First-principles data

Crystal  Space group  System  Theory  Result
Sr-Pt-Ga-Al compound SrPt2GaAl  I-4m2  Ir-for-Pt substitution (Ir_Pt), substituted fraction x = 1/10  r2SCAN+SOC  average DOS within approximately ±0.4 eV of the Fermi level 0.437 states/eV per atom
BaYAg2  P4/mmm  (110) surface, 8.0 Å film  r²SCAN  mean nearest-neighbour (NN) spacing 3.117 Å; slab thickness between the outermost nuclei 6.353 Å; minimum distance between any two atoms 2.948 Å
CaZnGa3  I-4m2  (100) surface, 8.3 Å film  r2SCAN+D4  workfunction 3.95 eV
Pt-Ni-Al compound Pt2Ni3Al5  P2/m  (110)-oriented surface, t_film = 10.9 Å  r²SCAN  workfunction 4.55 eV
LaAu3In4  P4/mmm  -  HSEsol  average DOS within approximately ±0.4 eV of the Fermi level 0.350 states/eV per atom
titanium aluminum nitride Ti6Al2N  P-3m1  Ga-for-Al substitution (Ga_Al), substituted fraction x = 1/6  r2SCAN+SOC  average DOS within approximately ±0.4 eV of the Fermi level 0.903 states/eV per atom
Au-Cu-Ga compound Au4CuGa  -  film with its surfaces parallel to the (010) planes, ~11 Å thick ({001} of the parent tetragonal lattice)  PBEsol  cell length a 4.166 Å; cell length b 4.173 Å; mean nearest-neighbour (NN) spacing 2.662 Å; vertical height h between the lowest and highest atoms 8.749 Å
MgLa2MnO6  R-3  -  TPSSh  computed largest gap near EF 3.517 eV; computed occupied-unoccupied gap 3.517 eV; largest atomic spin magnetic moment 2.767 μB